Calculated properties

compound & case & method & remark & result \\
\hline
wurtzite Al$_{0.75}$Sc$_{0.25}$N with Mg on 4.17% of the cation sites and O on 4.17% of the anion sites & zero external stress, random alloy modelled by one Al$_{34}$Sc$_{12}$Mg$_2$N$_{46}$O$_2$ SQS, no domain walls & HSE06 & not checked against measurements & second-order elastic constant C11 322 GPa; second-order elastic constant C12 145 GPa; second-order elastic constant C13 129 GPa; second-order elastic constant C33 234 GPa; second-order elastic constant C44 105 GPa \\
a-InZnO (In:Zn = 1:2) & O atom (neighbours Zn at 1.93 Å (which has 3 O), Zn at 2.02 Å (4 O), In at 2.17 Å (6 O), In at 2.31 Å (6 O); 2.81 Å from the defect) at an O vacancy (charge +1; the missing O was bonded to 4 Zn; nearest metals Zn at 1.9 Å, Zn at 1.9 Å, Zn at 2.0 Å, Zn at 2.4 Å and Zn at 3.4 Å) & LAK on r2SCAN geometries & a learned potential made the glass; it may ionize in a larger cell; this form is never the stable one in HSE06 & integrated s spin density within the atom's PAW sphere 0.005 electrons; atomic p spin population (PAW sphere) 0.039 electrons \\
Cl-passivated Ge(001)-(2×1) & neutral Sn atom on Ge's site, surface supercell of 1.28 nm² & RPBE//r2SCAN+rVV10 & r2SCAN+rVV10 missed its lab check & segregation energy from the ninth to the top atomic layer, negative if favourable -0.26 eV; E(layer 2) − E(layer 9) -0.01 eV; segregation energy from layer 9 to layer 3 (between dimer rows), negative if favorable -0.13 eV; energy of the atom in the third layer under a dimer row relative to the ninth layer 0.04 eV; ΔE$_{seg}$ (L9 → L4, trough site between dimer rows), <0 favourable -0.10 eV; segregation energy from the ninth to the fourth atomic layer (under a dimer row), negative if favourable 0.07 eV \\
surface reaction AlHI$_2$_ads → AlHI_ads + I_ads on RhAl(110), Al/Rh termination & - & harmonic transition-state theory on RPBE//rev-vdW-DF2 & a bond is so stretched that an adsorbate may be little more than its pieces & log₁₀ of the forward rate constant k$_f$ (s⁻¹) at 200 °C 11.1; log₁₀ of the forward rate constant k$_f$ (s⁻¹) at 300 °C 11.3; log₁₀ of the forward rate constant k$_f$ (s⁻¹) at 400 °C 11.4; log10 of the reverse rate constant in s⁻¹ at 300 °C, per site at unit coverages 4.8 \\
Si0.5Ge0.5(100)-(2×1), with one Cl on each dimer atom versus amorphous SiO2 with 4.1 OH per nm² & initial uptake of SiH4 with no inhibitor, precursor gas at 10 Pa & transition-state theory on optB88-vdW//r2SCAN+rVV10 (no better than guessing on published processes) & r2SCAN+rVV10 missed its lab check on sticking probabilities; first steps on ideal surfaces, not a film's selectivity; one patch of a glass that a learned potential made; the limits are for a further step that takes 1 s or no time; the slab has a lower form; this approach missed its lab check on selectivity & lower-bound Δlog₁₀(uptake rate) at 400 °C (Cl-terminated SiGe minus SiO$_2$) -8.4; lower-bound Δlog₁₀(uptake rate) at 500 °C (Cl-terminated SiGe minus SiO$_2$) -9.0; lower-bound Δlog₁₀(uptake rate) at 600 °C (Cl-terminated SiGe minus SiO$_2$) -9.5; upper limit of log10 uptake-rate selectivity for Cl-terminated SiGe over SiO$_2$ at 400 °C 0.4; upper limit of log10 uptake-rate selectivity for Cl-terminated SiGe over SiO$_2$ at 500 °C 0.5; upper limit of log10 uptake-rate selectivity for Cl-terminated SiGe over SiO$_2$ at 600 °C 0.5 \\
CHCHCHCH(C)O* → CHCCHCH(C)O* + H* on Mo(111) & - & rev-vdW-DF2 & this method missed its lab check & energy barrier for the surface reaction from the adsorbed initial state 0.84 eV \\
third transition state in the aqueous cleavage of the Si-O bond of Si(NH2)(OH)2-OSiH3 (a cluster model of silicon oxynitride) by acid hydrolysis with H3O⁺ & 3 further explicit waters, etchant at 1 mol/L, associative path; at this point: H transfer & B3LYP-D4/C-PCM & - & r(Si–O_leaving) 1.874 Å; imaginary-mode frequency ν$_i$ (magnitude) 494 cm-1 \\
surface step SiH$_3$OC(CH$_3$)(CHC(CH$_3$)(O))* → acac* + SiH$_3$* on the Co/Si-terminated CoSi$_2$(110) surface & acac: acetylacetonate & rev-vdW-DF2 & not checked against measurements; a lower, chelated state may have been missed & reaction energy for separately adsorbed reactants and products -0.77 eV \\
gaseous SnMe3(GeH3) & name: (germyl)trimethyltin & ωB97M-V//ωB97X-D3(BJ) & not checked against measurements & vertical ionisation energy (VIE) 9.13 eV; adiabatic ionization energy (AIE) 8.24 eV \\
single Ru adatom on Cu(100) with Ta in a quarter of its top layer & - & r2SCAN+rVV10 & the adatom is metastable, as it's lower once it enters or rearranges the surface; the adatom is partly embedded, or the surface buckles under it; the added element's arrangement is assumed & nearest-neighbor Ta distance at the lowest-energy site 2.20 Å; h$_{ad}$ at the global-minimum site (zero at the clean surface's outermost atom) 1.32 Å; atoms-in-molecules (AIM) charge at the lowest-energy site -0.40 e; Hirshfeld spin moment (absolute value) of the adsorbed atom at its global-minimum adsorption site 0.00 Bohr magnetons \\
gas-phase dissociative ionization e⁻ + TiMeCl → TiCl⁺ + CH3 + 2 e⁻ & - & PBE0-D3(BJ)//ωB97X-D3(BJ) & not checked against measurements & thermochemical threshold at 0 K 9.71 eV \\
vapor-phase WF$_5$(NH$_2$) splitting into neutral WF$_5$ and NH$_2$ fragments & - & B2GP-PLYP-D3(BJ)//ωB97X-D3(BJ) & not checked against measurements & bond strength (BDE, 0 K) 3.44 eV \\